First-principles data

compound & space group & method & remark & energy of mixing ΔE$_{mix}$ (reference states: WMoIrCo$_{5}$ and WMoIrCu$_{5}$, both in space group Amm2) [meV/atom] \\
\hline
Co$_{4}$CuIrMoW & Pm, no. 6 & LDA & doubtful: it includes the strain energy of another functional's geometry & 10.01 \\